Simulation summary

PET-MAD-S 1.6 (machine-learned potential) run on Zr4NbN4 in I4/m, neutral Zr-on-Nb antisite, 36-atom host supercell, chemical potentials taken from the elemental phases finished: formation energy = -0.99 eV
LDA run on In3Ga5P7As in Pmm2, neutral In vacancy (site 1 of 3), 32-atom cell (remark: doubtful) finished: theoretical widest gap near the Fermi level = 0.570 eV
HSE06 run on (010) Pb3CdSSe3 surface in Cm, 6.3 Å thick film finished: mean distance to the nearest neighbour = 2.660 Å, distance between the film's outermost nuclei = 4.466 Å, shortest distance between two atoms = 2.484 Å
PBEsol run on CrMoPt6 in P-6m2 (remark: doubtful: two programs disagree under PBEsol) finished: density of states within about 0.4 eV of the Fermi level = 1.097 states/eV per atom, largest spin moment on one atom = 2.767 μB, energy of mixing from MoPt3 and CrPt3 in the P63/mmc structure = -7.193 meV/atom